compound, space group, system, method, result
β-InSe, P63/mmc, -1% uniaxial strain along [1-100], r2SCAN+D3(BJ), energy relative to the unstrained structure 0.563 meV/atom; tension-positive uniaxial stress -0.608 GPa
GaAl2N3, I-4m2, -2% biaxial strain in the (001) plane, GGA-PBEsol, energy relative to the unstrained structure 7.682 meV/atom; average in-plane stress (tensile positive) -5.785 GPa
gallium monoxide, Imm2, +1% uniaxial deformation along [010], GFN1-xTB (tight binding), energy relative to the unstrained structure 0.462 meV/atom; tension-positive uniaxial stress 0.899 GPa
KLiPdCl6, P312, "(11-20) biaxial strain, ε = -0.8%", mBEEF, energy relative to the unstrained structure 0.530 meV/atom; average in-plane stress (tensile positive) -0.261 GPa
In3GaN2As2, Cm, "(010) biaxial strain, ε = +0.5%", r²SCAN, energy relative to the unstrained structure 0.566 meV/atom; average in-plane stress (tensile positive) 0.911 GPa
Zn4OTe3, P-43m, -1.5% biaxial strain in the (001) plane, r²SCAN, energy relative to the unstrained structure 2.468 meV/atom; average in-plane stress (tensile positive) -1.132 GPa
sodium tin bromide, Cmc21, "(010) biaxial strain, ε = +0.5%", rVV10, energy relative to the unstrained structure 0.125 meV/atom; average in-plane stress (tensile positive) 0.122 GPa
Be2SnSiAs4, I-4, "biaxially strained by +1.6% in the (110) plane, cell otherwise fixed", r²SCAN, energy relative to the unstrained structure 6.041 meV/atom; average in-plane stress (tensile positive) 2.834 GPa
SrAl4S7, C2/c, +1% uniaxial deformation along [010], GGA-PBEsol, energy relative to the unstrained structure 0.388 meV/atom; tension-positive uniaxial stress 0.517 GPa
hexagonal lithium peroxide, -, "(10-10) biaxial strain, ε = -0.8%", GGA-PBEsol, energy relative to the unstrained structure 0.640 meV/atom; average in-plane stress (tensile positive) -1.459 GPa
Na2PbCdCl6, R3, +1% uniaxial deformation along [1-100], SevenNet-l3i5 (machine-learned potential), energy relative to the unstrained structure 0.177 meV/atom; tension-positive uniaxial stress 0.204 GPa
Mg3ZnO4, Pmm2, "(001) biaxial strain, ε = +1.5%", rigid-ion Morse (force field), energy relative to the unstrained structure 2.204 meV/atom; average in-plane stress (tensile positive) 2.054 GPa